{"compound": "Ca2YAgS4", "space_group": "P2/m", "method": "DFT-r2SCAN", "elastic modulus c11 [GPa]": 122, "elastic modulus c12 [GPa]": 40.5, "elastic modulus c13 [GPa]": 48.6, "elastic modulus c22 [GPa]": 123, "elastic modulus c23 [GPa]": 42.8, "elastic modulus c33 [GPa]": 103}
{"compound": "Ni3RuAl4", "space_group": "P4/mmm, no. 123", "method": "DFT-r2SCAN", "elastic modulus c11 [GPa]": 262, "elastic modulus c12 [GPa]": 148, "elastic modulus c13 [GPa]": 140, "elastic modulus c33 [GPa]": 286, "elastic modulus c44 [GPa]": 123, "elastic modulus c66 [GPa]": 137}
{"compound": "Zr5Fe2Pd", "space_group": "I4/mcm, no. 140", "method": "DFT-r2SCAN", "elastic modulus c11 [GPa]": 153, "elastic modulus c12 [GPa]": 81.6, "elastic modulus c13 [GPa]": 94.7, "elastic modulus c33 [GPa]": 143, "elastic modulus c44 [GPa]": 24.6, "elastic modulus c66 [GPa]": 26.1}
{"compound": "MnGa4Al", "space_group": "I4/mcm, no. 140", "method": "DFT-r2SCAN", "elastic modulus c11 [GPa]": 102, "elastic modulus c12 [GPa]": 63.5, "elastic modulus c13 [GPa]": 40.8, "elastic modulus c33 [GPa]": 150, "elastic modulus c44 [GPa]": 32.2, "elastic modulus c66 [GPa]": 38.2}
{"compound": "barium tetrathiophosphate", "space_group": "P-3m1, no. 164", "method": "r2SCAN+rVV10", "elastic modulus c11 [GPa]": 66.8, "elastic modulus c12 [GPa]": 29.8, "elastic modulus c13 [GPa]": 15.9, "elastic modulus c33 [GPa]": 104, "elastic modulus c44 [GPa]": 19.0, "elastic modulus c14 [GPa]": 0.4}
{"compound": "Y6MgAl3", "space_group": "P2_1/m, no. 11", "method": "DFT-r2SCAN", "elastic modulus c44 [GPa]": 25.8, "elastic modulus c55 [GPa]": 20.6, "elastic modulus c66 [GPa]": 36.4, "elastic modulus c15 [GPa]": -11.6, "elastic modulus c25 [GPa]": 7.1, "elastic modulus c35 [GPa]": 4.0}
{"compound": "C12H12N4O4Zn", "space_group": "P-1, no. 2", "method": "r2SCAN+rVV10", "elastic modulus c44 [GPa]": 7.6, "elastic modulus c55 [GPa]": 4.5, "elastic modulus c66 [GPa]": 6.7, "elastic modulus c14 [GPa]": -1.0, "elastic modulus c15 [GPa]": -0.3, "elastic modulus c16 [GPa]": 1.7}
{"compound": "Ba2RhC2", "space_group": "P-3m1", "method": "DFT-r2SCAN", "elastic modulus c11 [GPa]": 75.2, "elastic modulus c12 [GPa]": 43.1, "elastic modulus c13 [GPa]": 26.1, "elastic modulus c33 [GPa]": 270, "elastic modulus c44 [GPa]": 1.9, "elastic modulus c14 [GPa]": -3.9}
{"compound": "ScCu3Zn2", "space_group": "P6_3/mmc, no. 194", "method": "DFT-r2SCAN", "elastic modulus c11 [GPa]": 185, "elastic modulus c12 [GPa]": 102, "elastic modulus c13 [GPa]": 74.5, "elastic modulus c33 [GPa]": 162, "elastic modulus c44 [GPa]": 29.4}
{"compound": "Ti4Pd3Al2", "space_group": "C2/m", "method": "DFT-r2SCAN", "elastic modulus c46 [GPa]": 5.5}
{"compound": "Ra2CuO2Cl", "space_group": "R-3m, no. 166", "method": "r2SCAN+rVV10", "elastic modulus c11 [GPa]": 69.5, "elastic modulus c12 [GPa]": 40.2, "elastic modulus c13 [GPa]": 34.0, "elastic modulus c33 [GPa]": 58.7, "elastic modulus c44 [GPa]": 12.8, "elastic modulus c14 [GPa]": 5.3}
{"compound": "YAuSnS3", "space_group": "Cmcm, no. 63", "method": "DFT-r2SCAN", "elastic modulus c44 [GPa]": 12.1, "elastic modulus c55 [GPa]": 20.4, "elastic modulus c66 [GPa]": 26.2}
{"compound": "Zr5Pb3Si", "space_group": "P63/mcm", "method": "DFT-r2SCAN", "elastic modulus c11 [GPa]": 211, "elastic modulus c12 [GPa]": 70.6, "elastic modulus c13 [GPa]": 55.2, "elastic modulus c33 [GPa]": 198, "elastic modulus c44 [GPa]": 70.2}
{"compound": "Ag2CuCoO4", "space_group": "P2/m, no. 10", "method": "r2SCAN+U", "elastic modulus c11 [GPa]": 262, "elastic modulus c12 [GPa]": 91.0, "elastic modulus c13 [GPa]": 103, "elastic modulus c22 [GPa]": 272, "elastic modulus c23 [GPa]": 101, "elastic modulus c33 [GPa]": 444}
{"compound": "CsFeBP3O11", "space_group": "Pnma, no. 62", "method": "r2SCAN+U", "elastic modulus c44 [GPa]": 37.7, "elastic modulus c55 [GPa]": 52.6, "elastic modulus c66 [GPa]": 41.8}
{"compound": "YNiGeSi", "space_group": "Cmcm, no. 63", "method": "DFT-r2SCAN", "elastic modulus c11 [GPa]": 185, "elastic modulus c12 [GPa]": 80.4, "elastic modulus c13 [GPa]": 61.9, "elastic modulus c22 [GPa]": 196, "elastic modulus c23 [GPa]": 106, "elastic modulus c33 [GPa]": 208}